Computed values

Within PBEsol, Si: silicon with 1 C, 1 O and 2 Si added, structure 3d2fd2 is found to have an E_rel (start = 0) of -0.21 eV.